Computed values

Crystal & Symmetry & Case & Functional & Remark & Result \\
\hline
L12 NbRu$_3$ & Pm-3m & Re$_{\mathrm{Nb}}$, 1/8 substitution & r2SCAN+rVV10 & - & density of states within about 0.4 eV of the Fermi level 0.986 states/eV per atom \\
YPt2Pd & P4/mmm & neutral Pd interstitial, 32-atom cell & v2-sregTM & - & density of states within about 0.4 eV of the Fermi level 0.540 states/eV per atom \\
GePRu$_2$Sr & I4mm & - & TM & - & density of states within about 0.4 eV of the Fermi level 0.459 states/eV per atom \\
Sb$_3$Sn$_4$Te & Cmmm & neutral Sb$_{\mathrm{i}}$, 32 atoms/cell & HSE12s & - & density of states within about 0.4 eV of the Fermi level 0.386 states/eV per atom \\
Al$_6$AsN$_3$P$_2$ & Pm & - & DFT (PBEsol) & - & density of states within about 0.4 eV of the Fermi level 0.052 states/eV per atom \\
Ru7Rh5 & P3m1 & Fe substituting for Rh (site 4 of 5), 20% Fe & HSE06 hybrid DFT & doubtful: the cells may be in different spin or electronic states, so their differences needn't come from the stated change & density of states within about 0.4 eV of the Fermi level 0.750 states/eV per atom; spin polarisation near the Fermi level -5.11 %; net spin moment of the cell 3.27 μB \\
Mg$_5$Zn$_4$ & I4/mmm & In$_{\mathrm{Zn}}$, 1/12 substitution & HISS & - & density of states within about 0.4 eV of the Fermi level 0.291 states/eV per atom \\
Ba$_2$LaO$_7$Ti$_2$ & I4/mmm & neutral V$_{\mathrm{O}}$ (site 2 of 3), 24 atoms/cell & HSE12 & - & density of states within about 0.4 eV of the Fermi level 0.241 states/eV per atom \\
cubic Laves phase PuRu$_2$ & - & - & rVV10 & doubtful & density of states within about 0.4 eV of the Fermi level 2.179 states/eV per atom; spin polarisation near the Fermi level 60.72 %; largest spin moment on one atom 4.622 μB \\
Hf3Zr2CN4 & R3m & neutral Hf vacancy (site 3 of 3), 30-atom cell & DFT (PBEsol) & - & density of states within about 0.4 eV of the Fermi level 0.222 states/eV per atom \\
BiGe$_2$ScTe$_5$ & R3m & - & rev-vdW-DF2 & - & density of states within about 0.4 eV of the Fermi level 0.235 states/eV per atom \\
C$_2$HfTa & R-3m & - & DFT-LDA & - & density of states within about 0.4 eV of the Fermi level 0.272 states/eV per atom \\